Relaxed structures from a DFT study of Cd on B's site at the As core of the 90° Shockley partial in BAs (F-43m)

They can include metastable forms and reference structures, such as a clean host or a free molecule. Learned potentials proposed many of the starting structures, and made any amorphous part.

The defect in the dipole's cell (As288B287Cd, charge -2, net moment 1 μB), relaxed in r2SCAN:
576
Lattice="16.5858 -16.6472 0.0114 18.557 16.6472 -0.0169 0 0 13.5337" pbc="T T T"
As 17.329 -14.206 0.03
B 19.239 -13.493 0.027
As 13.274 -11.453 0.013
As 19.153 -11.422 0.017
B 15.23 -10.745 0.018
B 21.07 -10.7 0.01
As 9.279 -8.672 0.012
As 15.202 -8.66 0.013
As 21.046 -8.646 0.007
B 17.162 -7.967 0.013
As 17.186 -5.891 0.012
As 23.002 -5.909 0
B 24.95 -5.254 0.012
B 7.257 -5.164 0.008
B 13.266 -5.176 0.008
B 19.151 -5.2 0.009
As 30.679 -3.271 0.003
As 25.001 -3.203 0.029
As 7.191 -3.073 0.003
As 13.346 -3.09 0.01
As 19.239 -3.126 0.011
B 3.219 -2.425 0.028
B 15.361 -2.419 0.012
B 21.21 -2.438 0.004
As 21.391 -0.36 0.008
As 32.369 -0.388 0.01
As 15.577 -0.346 0.027
B 17.564 0.345 0.015
As 29.957 2.34 0.001
As 17.792 2.417 0.012
As 6.489 2.49 0.006
As 12.061 2.548 0.022
B 19.779 3.115 0.011
B 25.765 3.125 0.017
B 31.909 3.108 0.008
B 13.998 3.169 0.007
As 14.076 5.217 0.001
As 19.886 5.192 0.007
As 25.808 5.201 0.027
B 16.021 5.892 0.004
B 21.866 5.884 0.008
B 27.826 5.855 0
As 16.058 7.949 0.003
As 21.902 7.969 0.004
B 12.197 8.626 -0.01
B 17.997 8.654 0.002
B 23.869 8.672 0.003
As 12.196 10.662 -0.007
As 17.983 10.724 0.002
As 23.857 10.763 -0.001
B 14.126 11.339 -0.004
B 19.918 11.432 0.003
As 19.845 13.508 0.007
B 15.963 14.165 0.001
B 26.952 -2.614 0.106
As 3 -0.334 0.077
B 1.01 0.354 0.054
B 6.741 0.396 0.08
B 11.601 0.565 0.297
As 27.307 -0.654 0.556
B 9.949 0.563 0.992
As 9.324 2.539 1.524
B 10.282 -5.121 1.648
As 10.306 -3.005 1.59
As 29.525 -0.6 1.615
B 7.362 5.967 1.64
As 14.397 -14.225 1.712
B 16.325 -13.505 1.716
As 16.232 -11.433 1.709
As 22.039 -11.397 1.692
B 12.247 -10.789 1.704
B 18.169 -10.732 1.707
As 12.234 -8.675 1.696
As 18.138 -8.66 1.703
As 23.934 -8.651 1.674
B 8.287 -7.953 1.706
B 14.21 -7.972 1.705
B 20.081 -7.961 1.699
B 25.877 -8.01 1.688
As 25.884 -5.984 1.695
As 14.232 -5.877 1.706
As 20.103 -5.896 1.699
As 8.291 -5.831 1.695
B 27.831 -5.378 1.726
B 16.216 -5.197 1.706
B 22.053 -5.214 1.693
As 4.245 -3.096 1.72
As 16.301 -3.117 1.71
As 22.125 -3.146 1.698
B 29.736 -2.633 1.702
B 24.076 -2.484 1.708
B 6.201 -2.361 1.731
B 12.389 -2.356 1.683
B 18.292 -2.429 1.705
As 18.475 -0.354 1.716
As 24.218 -0.398 1.694
B 20.467 0.339 1.707
B 33.243 0.336 1.71
B 14.693 0.357 1.727
As 26.712 2.326 1.711
As 14.897 2.431 1.7
As 20.732 2.412 1.704
As 3.638 2.456 1.712
B 28.851 2.963 1.69
B 16.859 3.117 1.703
B 22.763 3.09 1.703
B 5.515 3.196 1.69
B 11.176 3.302 1.681
As 28.818 5.111 1.686
As 16.964 5.188 1.696
As 22.846 5.183 1.702
As 11.203 5.304 1.685
B 13.143 5.924 1.688
B 18.924 5.888 1.697
B 24.836 5.89 1.717
As 13.164 7.959 1.688
As 18.966 7.964 1.695
As 24.864 7.988 1.704
B 15.097 8.638 1.695
B 20.922 8.668 1.695
As 15.085 10.687 1.698
As 20.912 10.75 1.696
B 17.001 11.409 1.694
B 22.863 11.466 1.695
As 16.932 13.478 1.695
B 18.838 14.198 1.698
As 18.625 16.289 1.712
As 27.843 -3.374 1.757
As 12.728 -0.287 1.767
B 3.966 0.378 1.78
As 6.034 -0.263 1.873
B 26.173 0.289 1.857
As 9.845 -0.238 3.028
B 8.347 3.276 3.247
B 9.407 -2.297 3.291
As 8.329 5.296 3.309
As 17.322 -14.207 3.411
B 19.235 -13.493 3.41
As 13.273 -11.458 3.395
As 19.148 -11.427 3.399
B 15.229 -10.749 3.398
B 21.069 -10.721 3.391
As 9.277 -8.68 3.392
As 15.201 -8.666 3.395
As 21.039 -8.664 3.388
B 11.248 -7.954 3.383
B 17.16 -7.972 3.394
B 22.971 -7.98 3.373
As 17.185 -5.895 3.394
As 22.979 -5.938 3.382
As 11.258 -5.835 3.368
B 24.92 -5.31 3.379
B 13.254 -5.162 3.398
B 19.147 -5.203 3.392
B 7.309 -5.103 3.397
As 24.946 -3.282 3.387
As 30.658 -3.235 3.416
As 13.312 -3.067 3.408
As 19.233 -3.13 3.394
As 7.3 -2.968 3.393
B 26.863 -2.618 3.41
B 3.199 -2.427 3.404
B 15.343 -2.413 3.406
B 21.197 -2.444 3.392
As 21.381 -0.367 3.408
As 32.29 -0.391 3.373
As 2.965 -0.338 3.427
As 15.546 -0.339 3.445
B 17.547 0.346 3.42
B 23.356 0.297 3.411
B 30.274 0.283 3.372
B 0.982 0.354 3.414
B 11.789 0.391 3.442
As 17.79 2.418 3.396
As 23.713 2.366 3.416
As 29.958 2.363 3.371
As 12.024 2.476 3.37
As 6.467 2.557 3.395
B 25.801 3.029 3.422
B 13.974 3.131 3.388
B 19.778 3.117 3.392
B 31.914 3.106 3.378
As 25.83 5.147 3.407
As 14.065 5.193 3.38
As 19.887 5.195 3.388
B 27.831 5.84 3.385
B 16.013 5.877 3.387
B 21.868 5.889 3.388
B 10.251 5.96 3.37
As 16.053 7.939 3.384
As 10.255 7.981 3.378
As 21.91 7.981 3.385
B 12.205 8.608 3.389
B 17.991 8.649 3.386
B 23.882 8.699 3.387
As 12.203 10.632 3.398
As 17.978 10.721 3.385
As 23.883 10.802 3.384
B 14.115 11.358 3.396
B 19.911 11.43 3.385
As 19.833 13.504 3.387
B 15.949 14.168 3.388
As 26.561 -0.6 3.589
B 6.926 0.563 3.695
B 8.569 0.557 4.402
As 9.186 2.52 4.925
As 10.294 -3.006 5.04
B 7.368 5.951 5.026
As 14.376 -14.227 5.1
B 16.313 -13.515 5.101
As 16.224 -11.44 5.094
As 22.035 -11.39 5.09
B 12.272 -10.757 5.086
B 18.163 -10.74 5.091
As 12.249 -8.659 5.077
As 18.131 -8.668 5.087
As 23.935 -8.657 5.06
B 8.286 -7.963 5.084
B 14.218 -7.965 5.085
B 20.072 -7.974 5.082
B 25.875 -7.998 5.075
As 25.873 -5.971 5.079
As 14.239 -5.877 5.084
As 20.09 -5.912 5.083
As 8.291 -5.841 5.083
B 27.814 -5.332 5.082
B 16.221 -5.198 5.086
B 22.033 -5.24 5.077
B 10.276 -5.125 5.065
As 27.795 -3.3 5.083
As 22.092 -3.185 5.082
As 4.224 -3.112 5.086
As 16.309 -3.121 5.089
B 24.033 -2.58 5.082
B 29.656 -2.524 5.085
B 6.16 -2.364 5.083
B 12.34 -2.351 5.121
B 18.295 -2.429 5.087
As 24.276 -0.553 5.086
As 18.487 -0.354 5.096
As 29.439 -0.433 5.086
B 20.459 0.344 5.088
B 27.519 0.303 5.082
B 33.184 0.334 5.094
B 3.848 0.374 5.126
B 14.574 0.364 5.15
As 26.965 2.349 5.08
As 14.881 2.431 5.091
As 20.721 2.416 5.084
As 3.633 2.461 5.091
B 16.853 3.112 5.086
B 22.737 3.101 5.082
B 28.937 3.076 5.079
B 5.518 3.214 5.091
B 11.126 3.17 5.057
As 11.175 5.227 5.058
As 16.961 5.185 5.08
As 22.839 5.186 5.079
As 28.869 5.167 5.074
B 13.126 5.877 5.072
B 18.922 5.885 5.079
B 24.836 5.875 5.076
As 13.158 7.917 5.07
As 18.964 7.96 5.076
As 24.864 7.98 5.073
B 15.092 8.619 5.075
B 20.919 8.663 5.076
As 15.086 10.674 5.074
As 20.906 10.743 5.074
B 17 11.409 5.076
B 22.854 11.459 5.072
As 16.933 13.484 5.078
B 18.842 14.198 5.081
As 18.613 16.288 5.092
As 5.799 -0.283 5.174
As 12.495 -0.263 5.243
As 8.675 -0.266 6.406
As 26.555 -0.598 6.572
As 11.272 -5.857 6.749
B 9.138 -2.327 6.664
As 23.712 2.366 6.748
B 25.801 3.029 6.737
B 8.344 3.255 6.659
As 25.829 5.147 6.746
As 8.32 5.281 6.714
B 10.248 5.94 6.747
As 10.253 7.97 6.75
As 12.202 10.629 6.744
As 17.323 -14.208 6.795
B 19.235 -13.497 6.793
As 13.273 -11.455 6.785
As 19.148 -11.427 6.784
B 15.229 -10.747 6.787
B 21.065 -10.708 6.777
As 9.278 -8.68 6.778
As 15.2 -8.663 6.781
As 21.037 -8.658 6.774
B 11.253 -7.965 6.766
B 17.16 -7.97 6.781
B 22.97 -7.977 6.756
As 17.182 -5.893 6.781
As 22.979 -5.937 6.766
B 24.919 -5.308 6.778
B 7.257 -5.163 6.773
B 13.266 -5.178 6.775
B 19.146 -5.204 6.778
As 24.945 -3.282 6.776
As 30.656 -3.237 6.755
As 7.192 -3.073 6.768
As 13.345 -3.091 6.778
As 19.229 -3.13 6.782
B 26.862 -2.616 6.753
B 3.218 -2.423 6.793
B 15.361 -2.42 6.78
B 21.195 -2.444 6.775
As 21.376 -0.367 6.769
As 32.286 -0.392 6.808
As 2.993 -0.335 6.836
As 15.575 -0.346 6.795
B 17.561 0.344 6.783
B 23.352 0.296 6.76
B 30.272 0.284 6.8
B 0.996 0.353 6.809
B 6.743 0.395 6.845
As 17.79 2.416 6.779
As 29.958 2.364 6.79
As 6.489 2.489 6.773
As 12.061 2.547 6.79
B 19.776 3.115 6.777
B 31.914 3.108 6.783
B 13.998 3.167 6.776
As 14.077 5.214 6.771
As 19.884 5.191 6.772
B 27.831 5.84 6.762
B 16.02 5.89 6.77
B 21.863 5.883 6.77
As 16.058 7.947 6.767
As 21.901 7.969 6.767
B 12.203 8.603 6.751
B 17.996 8.654 6.767
B 23.866 8.68 6.76
As 17.983 10.725 6.767
As 23.855 10.768 6.761
B 14.113 11.355 6.751
B 19.917 11.434 6.768
As 19.844 13.509 6.771
B 15.947 14.167 6.765
B 11.601 0.565 7.065
B 9.949 0.563 7.76
B 26.173 0.289 8.307
As 9.324 2.539 8.292
As 23.934 -8.651 8.442
B 27.831 -5.378 8.436
B 10.282 -5.121 8.414
As 27.843 -3.373 8.408
As 10.306 -3.005 8.356
As 26.712 2.326 8.449
B 11.175 3.302 8.45
B 24.836 5.89 8.437
B 7.362 5.967 8.408
As 24.864 7.988 8.442
As 14.397 -14.225 8.486
B 16.325 -13.505 8.485
As 16.232 -11.433 8.477
As 22.039 -11.397 8.459
B 12.247 -10.789 8.475
B 18.169 -10.732 8.474
As 12.233 -8.675 8.465
As 18.138 -8.661 8.471
B 8.287 -7.953 8.466
B 14.21 -7.972 8.474
B 20.081 -7.961 8.467
B 25.877 -8.01 8.458
As 25.884 -5.984 8.46
As 14.232 -5.877 8.474
As 20.103 -5.896 8.469
As 8.291 -5.831 8.459
B 16.216 -5.197 8.475
B 22.052 -5.214 8.461
As 4.246 -3.096 8.485
As 16.301 -3.117 8.48
As 22.125 -3.146 8.466
B 29.736 -2.633 8.468
B 24.075 -2.484 8.456
B 6.202 -2.361 8.496
B 12.389 -2.356 8.45
B 18.292 -2.429 8.477
As 18.475 -0.354 8.484
As 24.217 -0.398 8.474
As 12.728 -0.287 8.535
B 20.467 0.339 8.475
B 33.243 0.337 8.471
B 3.966 0.378 8.54
B 14.693 0.358 8.496
As 14.897 2.431 8.47
As 20.732 2.412 8.465
As 3.638 2.456 8.477
B 28.851 2.963 8.469
B 16.859 3.117 8.47
B 22.763 3.089 8.461
B 5.515 3.196 8.456
As 28.818 5.111 8.463
As 16.964 5.188 8.463
As 22.846 5.183 8.456
As 11.203 5.304 8.455
B 13.143 5.924 8.459
B 18.924 5.888 8.462
As 13.164 7.959 8.456
As 18.966 7.964 8.46
B 15.097 8.638 8.454
B 20.922 8.668 8.459
As 15.085 10.687 8.45
As 20.912 10.75 8.46
B 17.001 11.409 8.456
B 22.863 11.466 8.458
As 16.932 13.478 8.456
B 18.838 14.198 8.458
As 18.625 16.289 8.465
As 29.526 -0.6 8.557
As 6.034 -0.263 8.636
As 27.307 -0.653 9.609
As 9.845 -0.238 9.796
B 8.347 3.278 10.014
B 22.984 -7.961 10.14
As 23.002 -5.911 10.148
As 11.259 -5.831 10.134
B 24.95 -5.256 10.145
As 25 -3.204 10.135
B 26.952 -2.614 10.059
B 9.406 -2.297 10.057
As 12.024 2.476 10.138
B 25.765 3.125 10.142
As 14.064 5.197 10.149
As 25.808 5.2 10.126
As 8.33 5.299 10.077
B 21.871 5.89 10.149
B 27.827 5.855 10.148
B 10.251 5.966 10.139
As 16.052 7.941 10.148
As 10.255 7.989 10.147
As 21.91 7.98 10.148
B 12.199 8.632 10.15
B 23.885 8.69 10.144
As 12.197 10.666 10.149
As 17.978 10.72 10.149
As 23.885 10.797 10.146
As 17.328 -14.205 10.177
B 19.239 -13.489 10.176
As 13.275 -11.456 10.167
As 19.152 -11.421 10.166
B 15.231 -10.747 10.166
B 21.074 -10.713 10.158
As 9.277 -8.672 10.157
As 15.203 -8.663 10.163
As 21.048 -8.653 10.156
B 17.163 -7.969 10.162
B 11.249 -7.948 10.15
As 17.188 -5.893 10.163
B 13.255 -5.16 10.165
B 19.152 -5.2 10.161
B 7.309 -5.104 10.162
As 30.681 -3.27 10.168
As 13.313 -3.066 10.175
As 19.242 -3.127 10.165
As 7.299 -2.969 10.159
B 3.201 -2.429 10.169
B 15.343 -2.412 10.175
B 21.212 -2.438 10.163
As 21.394 -0.36 10.168
As 32.372 -0.387 10.172
As 2.973 -0.337 10.186
As 15.548 -0.339 10.213
B 17.55 0.347 10.188
B 23.38 0.308 10.19
B 30.414 0.257 10.186
B 0.997 0.355 10.168
B 11.788 0.391 10.21
As 29.957 2.339 10.16
As 17.792 2.419 10.163
As 23.713 2.389 10.174
As 6.467 2.559 10.162
B 13.974 3.133 10.157
B 19.78 3.117 10.157
B 31.909 3.106 10.153
As 19.889 5.195 10.153
B 16.013 5.879 10.152
B 17.992 8.649 10.151
B 14.128 11.341 10.151
B 19.911 11.429 10.15
As 19.835 13.503 10.15
B 15.965 14.166 10.151
B 6.924 0.564 10.462
B 8.568 0.558 11.169
As 9.186 2.521 11.692
As 12.254 -8.648 11.844
As 23.943 -8.644 11.827
B 20.08 -7.964 11.849
B 25.879 -7.975 11.842
As 25.887 -5.938 11.846
As 8.29 -5.839 11.85
B 27.819 -5.283 11.849
B 22.051 -5.222 11.844
B 10.276 -5.123 11.832
As 22.134 -3.169 11.849
As 27.831 -3.237 11.85
As 10.293 -3.005 11.808
B 24.082 -2.518 11.849
B 6.16 -2.365 11.849
Cd 26.808 0.231 11.849
As 26.85 2.654 11.847
B 22.737 3.111 11.849
B 28.914 3.098 11.846
B 11.126 3.172 11.824
As 11.175 5.23 11.825
As 16.963 5.188 11.847
As 22.838 5.193 11.846
As 28.877 5.186 11.841
B 13.122 5.89 11.838
B 18.925 5.885 11.846
B 24.831 5.884 11.843
B 7.372 5.961 11.793
As 13.152 7.937 11.837
As 18.965 7.96 11.843
As 24.863 7.984 11.84
B 15.094 8.618 11.841
B 20.921 8.661 11.843
As 15.089 10.666 11.841
As 20.907 10.742 11.841
B 17.004 11.404 11.843
B 22.856 11.452 11.839
As 16.941 13.476 11.844
B 18.849 14.197 11.848
As 14.391 -14.228 11.867
B 16.322 -13.508 11.868
As 16.23 -11.435 11.861
As 22.039 -11.384 11.857
B 12.276 -10.738 11.853
B 18.168 -10.733 11.858
As 18.138 -8.662 11.854
B 8.285 -7.959 11.851
B 14.222 -7.957 11.852
As 14.243 -5.872 11.851
As 20.104 -5.902 11.85
B 16.224 -5.194 11.853
As 4.225 -3.115 11.853
As 16.312 -3.119 11.856
B 29.747 -2.577 11.852
B 12.34 -2.35 11.888
B 18.3 -2.427 11.854
As 24.285 -0.495 11.852
As 29.582 -0.538 11.853
As 18.495 -0.353 11.862
As 5.798 -0.283 11.941
B 20.472 0.346 11.854
B 33.276 0.336 11.861
B 3.846 0.374 11.893
B 14.575 0.365 11.917
As 14.882 2.432 11.858
As 20.724 2.419 11.851
As 3.635 2.463 11.858
B 16.855 3.114 11.852
B 5.519 3.218 11.858
As 18.661 16.293 11.859
As 12.496 -0.263 12.01
As 8.674 -0.266 13.174
B 9.137 -2.327 13.432
B 8.344 3.257 13.426
B 11.254 -7.959 13.533
B 22.983 -7.958 13.523
As 11.273 -5.853 13.517
B 23.378 0.308 13.513
B 30.412 0.257 13.52
As 23.713 2.39 13.524
As 8.321 5.284 13.48
B 10.249 5.946 13.511
As 10.254 7.977 13.515
